DFT results

- TaNb$_2$WS$_8$ (Pmm2), P$_{\mathrm{S}}$ (next to 1 Nb and 2 Ta), 1 in 16: rVV10 substitution energy 2.1 eV
- AgInBi (Immm), (001) surface, 11.7 Å film: PET-OMAD-S (machine-learned potential) surface energy 0.7 J/m²
- CoPt$_2$Al$_4$ (R$\bar{3}$m): r2SCAN meta-GGA volume 15 Å³ per atom
- Sc6Sn2Si (P31m), Ti substituting for Sc (12-fold site), 1 in 18: PET-OMat-S (machine-learned potential) substitution energy 0.3 eV
- Nb6PdGa (Pm-3), neutral Nb-on-Ga antisite, 32-atom cell: r2SCAN meta-GGA mean outward shift of the defect site's first shell of neighbours 0.029 Å, largest shift of a host atom 0.043 Å
- Ti$_5$MnPt$_6$ (Immm): BEEF-vdW (remark: doubtful: it includes the strain energy of another functional's geometry) formation energy -0.8 eV per atom
- Cu2CdSnS3Se (Cm), neutral S-on-Se antisite, 32-atom cell, from the pure elements: AM05 (remark: doubtful: it includes the strain energy of another functional's geometry) formation energy 0.0 eV
- La4Ir2Rh (C2/m), (110) surface, 12.2 Å film: vdW-DF2 work function 2.2 eV